Computed values

Within harmonic transition-state theory on RPBE//rev-vdW-DF2, CH₃CH₂OH* dissociation to CH₂CH₂OH* and H* on the Mo(110) surface at a Cp precoverage of 2.3 nm⁻² (lateral cell area: 1.75 nm²) (remark: the reactant is unbound in this method, so this means little) is found to have a log10 of the forward rate coefficient in s⁻¹ at 200 °C of 2.8, a log10 of the forward rate coefficient in s⁻¹ at 300 °C of 4.5 and a log10 of the forward rate coefficient in s⁻¹ at 400 °C of 5.6.
Within rev-vdW-DF2, the band of the skeletal bend at CH bonded to two C and Hf (the lower in wavenumber of 2 such; 2 modes per cell) at the reacting site after the step HfCp(NMe2)3 → Hf(C5H5)(NMe2)2* + NMe2* on bare buckled-dimer Si(100)-p(2×2) surface (A_cell = 1.2 nm²) (remark: not checked against measurements; the product may have lower forms) is found to have an infrared band strength per cell for out-of-plane polarisation of 0.0 km/mol.
gaseous AlCl3(NH3) (name: amminetrichloroaluminium) was studied in G0W0@ωB97X-D3(BJ)//ωB97X-D3(BJ) (remark: not checked against measurements), where its vertical ionization energy from occupied level 2 (counted from the HOMO, degenerate levels as one) equals 11.6 eV, its vertical ionization energy from occupied level 3 (counted from the HOMO, degenerate levels as one) equals 11.9 eV, its vertical ionization energy from occupied level 4 (counted from the HOMO, degenerate levels as one) equals 11.9 eV, its vertical ionization energy from occupied level 5 (counted from the HOMO, degenerate levels as one) equals 13.1 eV, its vertical ionization energy from occupied level 6 (counted from the HOMO, degenerate levels as one) equals 14.1 eV and its vertical ionization energy from occupied level 7 (counted from the HOMO, degenerate levels as one) equals 16.6 eV.
Within DD-PBE0 on HSE06 geometries, the N-vacancy pair (N_O–V_Al) in theta-Al₂O₃ (charge -3, spin 1/2, on the Al site with 4 O at a mean 1.77 Å and the O site with 3 Al at a mean 1.83 Å, about Cs symmetry, nucleus: Al with 4 O at 1.76 to 1.83 Å, 2.47 Å from the atom with the most spin, mean of 2 alike) is found to have a ²⁷Al nuclear quadrupole coupling constant (NQCC) of -9.62 MHz and a spin-up minus spin-down electron count in the atom's Voronoi cell of -0.004 electrons.
Within HSE06 on r2SCAN geometries, an O atom (bonded to 1 In, 1 Ga and 1 Zn; 3.54 Å from the defect) at interstitial H (charge +1; as a hydroxyl; nearest metals Zn at 2.3 Å, Zn at 2.4 Å, Zn at 2.8 Å, Zn at 2.9 Å and In at 2.9 Å) in amorphous oxide with a metal composition of In:Ga:Zn = 1:3:6 (remark: such values missed their lab check; a learned potential made the glass) is found to have a nuclear quadrupole coupling constant C_Q of ¹⁷O of 5.62 MHz.
Within harmonic transition-state theory on optB88-vdW//rev-vdW-DF2, the reaction AlI3* → AlI2* + I* on Al-terminated θ-CuAl2(001) precovered with 2.2 acac per nm² (1.83 nm² cell, acac: acetylacetonate) (remark: the same calculation in rev-vdW-DF2 missed its lab check on clean surfaces' barriers; the layer has a lower arrangement that the search missed; the surface itself rearranges; the layer rearranges into a higher form than its reference, and a lower one may exist; may be too fast, as any rise to the separated fragments isn't counted) is found to have a log10(s_r) at 300 °C, with s_r the reactive sticking coefficient without blocking by the layer of 0.0.
Ta on Hf's site next to Zr on Hf's site in HfO2 in Pca21 (charge -1, spin 1, about C1 symmetry, nucleus: Ta with 7 O at 2.12 to 2.30 Å, part of the defect and with the most spin) was studied in HSE06 hybrid DFT (remark: the electron may be partly the host's own), where its spin-up minus spin-down electron count in the atom's Voronoi cell equals 1.306 electrons, its site-projected net spin of s character (PAW sphere) equals 0.129 electrons, its site-projected net spin of p character (PAW sphere) equals 0.002 electrons, its d-orbital spin population in the atom's PAW sphere equals 1.256 electrons and its f-orbital spin population in the atom's PAW sphere equals 0.002 electrons.
Within DD-PBE0 on HSE06 geometries, the Zr-O pair (Zr_Ga–Oᵢ) in monoclinic Ga₂O₃ (charge 0, spin 1/2, on the Ga site with 6 O at a mean 2.00 Å, about C1 symmetry, nucleus: Ga with 5 O at 1.86 to 2.00 Å, 2.0 Å from the atom with the most spin) (remark: this charge is never the stable one; the isotropic part lacks core polarization) is found to have an A_iso(⁶⁹Ga) of -93.4 MHz and a dipolar hyperfine coupling T(⁶⁹Ga) (A∥ = A_iso + 2T) of -2.38 MHz.